Simulation summary

monoclinic hafnium dioxide, Ba$_{Hf}$-V$_{O}$, O site type: 3 × Hf at mean 2.08 Å, spin polarization 1 μB at q = -1 and 0 μB at q = -2 / DD-r2SCAN (remark: the host also self-traps holes; such values missed their lab check) / photon energy of vertical emission on hole capture at charge -2, if radiative: 4.73 eV
low-cristobalite SiO$_2$(101) (single-silanol coverage: 4.9 nm⁻²), band of the bend of OH bonded to Hf and Si (mixed with the Si-O stretch of OH bonded to Si; bend of OH bonded to Si; 2 modes per cell) at the reacting site before the step Hf-O-H* + SiH3(NiPr2) → Hf-O-SiH3* + HNiPr2 (earlier: HfCl4 binds at O-H and loses Cl as HCl, then H2O replaces the grafted group's Cl with OH, releasing HCl (three times)), 1.6 nm² supercell / rev-vdW-DF2 (remark: such values missed their lab check in r2SCAN+rVV10) / mean harmonic wavenumber weighted by IR intensity: 981 1/cm
NbAl3 (I4/mmm), D022 structure, in biaxial tension in (110), equal strains in the plane, free along its normal / r2SCAN meta-GGA / ε$_{zz}$ at ε$_{xx}$ = ε$_{yy}$ = 0.8%: -0.2 % / ε$_{zz}$ at ε$_{xx}$ = ε$_{yy}$ = 2%: -0.5 % / ε$_{zz}$ at ε$_{xx}$ = ε$_{yy}$ = 4%: -0.9 % / ε$_{zz}$ at ε$_{xx}$ = ε$_{yy}$ = 6%: -1.2 % / ε$_{zz}$ at ε$_{xx}$ = ε$_{yy}$ = 8%: -1.6 % / ε$_{zz}$ at ε$_{xx}$ = ε$_{yy}$ = 10%: -1.9 %
alpha-SnO (P4/nmm), N on O's site next to a vacancy of O, charge -1, C1 but nearly C2 symmetry, local vibrational mode: the only one / r2SCAN meta-GGA (remark: its lab check passed, but had no case like this; may lie within the host's longitudinal optical band) / harmonic ¹⁴N → ¹⁵N isotope shift for the defect N atom: -13.5 1/cm
θ-aluminium oxide (No. 12), Fe diffusing interstitially, path: the lowest for long-range travel along one line, charge +3 / DFT (PBEsol) (remark: not checked against measurements) / migration barrier: 0.52 eV
AlN:S (P6₃mc) with [S] = 6.7×10²⁰ cm⁻³ (1.39% of N sites), neutral dopants in periodic images, cell of undoped host at r2SCAN, C$_s$, no SOC / TASK on r2SCAN geometries (remark: not checked against measurements) / CB velocity ratio (doped/undoped, corrected for zone folding, at the E$_F$ expected for 1 e⁻ per dopant): 0.92 / Bloch character of the unfolded conduction band at the filling level for one electron per dopant atom: 81 % / S-derived fraction of the conduction band (CB) at the nominal Fermi level for one electron per impurity: 1.6 % / contribution of the replaced host atom to the conduction band before doping, at the Fermi level for one electron per dopant: 0.8 %
amorphous mixed oxide of indium, gallium and zinc in the atomic proportions 1:3:6, O atom (bonded to 3 Zn; 3.14 Å from the defect) at an O vacancy (charge +2; the missing O was bonded to 1 Ga and 3 Zn; nearest metals Zn at 2.0 Å, Zn at 2.5 Å, Zn at 2.8 Å, Zn at 2.8 Å and Ga at 3.0 Å) / r2SCAN meta-GGA (remark: such values missed their lab check; a learned potential made the glass; includes a lasting rearrangement of the glass) / C_Q(¹⁷O): 5.23 MHz / asymmetry η$_Q$ of the quadrupole coupling tensor: 0.48
first intermediate in the aqueous cleavage of the Si-O bond of Si(OH)F2-OH by HF with H3PO4, 3 further explicit waters, etchant at 1 mol/L, its parts already together, associative path; at this point: adduct / B3LYP-D4/C-PCM / Si(central)–O(leaving) bond length: 1.679 angstrom
gas-phase dissociative electron attachment e⁻ + As(NEt2)2(OH) → As(NEt2)(OH) + NEt2⁻ / r2SCAN-D4//ωB97X-D3(BJ) (remark: not checked against measurements) / thermodynamic energy threshold E$_{thr}$ at 0 K: 1.63 eV
MoH2Cp2 adsorbed on Mo(110) precovered with 4.6 H per nm², 1.75 nm² cell / RPBE//rev-vdW-DF2 (remark: the same calculation in rev-vdW-DF2 missed its lab check on clean surfaces; an adsorbate's ring lies on the surface, and has nearly left its metal; an adsorbed state may be short-lived; it may split as it lands) / coverage-induced change in adsorption energy from the clean surface (positive if weaker): 0.16 eV
clean GaN(10-10) slab, Cl atom (in Cl3Si; bonded to Si; one of 2 alike) of reacted SiCl4 (split into Cl3Si (on Ga and N) and Cl (on Ga)), θ = 1.01 nm⁻² / r2SCAN+rVV10 (remark: other products may be lower) / r(Cl-Si): 2.02 angstrom / height z (z = 0 at the top heavy atom of the adsorbate-free surface): 2.9 angstrom
clean Si(100)-p(2×2) with buckled dimers, band of the antisymmetric Si-C stretch of CH3 bonded to Si (mixed with the rock of CH3 bonded to Si; 2 modes per cell) at the reacting site after the step SiMe3(NMe2) → SiMe3* + NMe2*, 1.2 nm² supercell / r2SCAN+rVV10 (remark: the product may have lower forms) / average interatomic distance in the bonds that stretch: 1.875 angstrom / longitudinal Cartesian force constant between the bonded atoms: 13.9 eV/Å² / contrib. of named motion to band: 53 %
Pt in place of one Ti atom 2.8 Å below the Si/Ti-terminated C54-TiSi2(131) surface, axes a < b < c / rev-vdW-DF2 / height of the platinum atom over the uppermost atoms of the pristine surface: -3.05 angstrom / off-site relaxation distance of platinum: 0.23 angstrom / Pt–Si nearest-neighbour distance: 2.50 angstrom / Pt Bader charge: -1.21 e / maximum host-atom displacement: 0.56 angstrom
amorphous In$_2$O$_3$ (a-In$_2$O$_3$), nearest metal to an H on metal at an O vacancy holding one H (charge +1) / HSE06 ΔSCF on r2SCAN geometries (remark: not checked against measurements; a learned potential made the glass; some sites include a lasting rearrangement of the glass) / 1σ scatter in ΔE$_B$(In 3d) over 21 sites where the atom is In: 0.23 eV
ordered Hf$_{0.5}$Zr$_{0.5}$O$_2$ (No. 7), Al$_{Zr}$-Ta$_{Hf}$, polar orthorhombic phase, Hf and Zr in alternate (001) planes, charge -2, atom: Al with 6 O at 1.90 to 2.03 Å, part of the defect / r2SCAN ΔSCF (remark: such values missed their lab check, which had only other elements) / Al 2p core-level shift with respect to Al_Hf in the -1 charge state: -0.24 eV / initial-state contribution to the Al 2p core-level shift relative to substitutional Al on the Hf site in charge state -1: -0.19 eV / core-hole screening contribution to the Al 2p binding-energy shift with respect to substitutional Al_Hf with charge -1: -0.05 eV
Ag atom inserted into amorphous Si$_2$N$_2$O, q = -1, midgap Fermi level, mean over the most stable site in each supercell / r2SCAN+rVV10 on r2SCAN geometries (remark: not checked against measurements; a learned potential made the glass; the guest binds to a flaw of the glass in some cells) / solution energy referenced to bulk Ag: 1.99 eV / insertion energy relative to an isolated Ag atom: -1.18 eV